{"formula": "PtCoO2", "sg": "No. 166", "case": "(11-20) surface plane, 8.4-Å-thick slab", "xc": "DFT (PBEsol)", "N(E) within ~0.2 eV of EF [states/eV per atom]": 0.570, "spin polarisation of the electronic states near the Fermi level [%]": -19.53, "highest spin magnetic moment among all atomic sites [Bohr magnetons]": 1.506}